compound	symmetry	case	theory	remark	result
gold (Au)	Fm-3m, #225	Cu diffusing by the vacancy mechanism, Au-site substitutional–vacancy pair, vacancy also on the Au site	optB86b-vdW on r2SCAN geometries	the same calculation in r2SCAN missed its lab check on differences between solutes	Q with thermal equilibrium vacancies 1.16 eV; Ea for diffusion at constant cv 0.55 eV
the reaction Al(CH3)3* → Al(CH3)2* + CH3* on Al/Sc-terminated Al3Sc(111) precovered with 7.7 Br per nm²	-	1.16 nm² cell	RPBE//rev-vdW-DF2	the reactant is unbound in this method, so this means little	energy barrier for the surface reaction from the adsorbed initial state 2.82 eV